formula, functional, remark, result
CaSe(100)/Sb2Te2Se(0001) heterointerface, r²SCAN+rVV10 with HSE06 band edges, -, valence band step from Sb2Te2Se to CaSe -0.624 eV; conduction band step from Sb2Te2Se to CaSe 2.02 eV
Fm-3m KF(100) on Pna21 CdP2(100), r²SCAN+rVV10 with HSE06 band edges, -, valence band step from CdP2 to KF -4.28 eV; conduction band step from CdP2 to KF 2.00 eV
YScO3(100)/GdTaO4(001) heterointerface, r²SCAN+rVV10 with HSE06 band edges, 4f levels left out, valence band step from GdTaO4 to YScO3 0.755 eV; conduction band step from GdTaO4 to YScO3 1.46 eV
Pca21 PtGeSe(010) on Fd-3m ZnGa2O4(100), r²SCAN+rVV10 with HSE06 band edges, -, valence band step from ZnGa2O4 to PtGeSe 3.53 eV; conduction band step from ZnGa2O4 to PtGeSe 0.0127 eV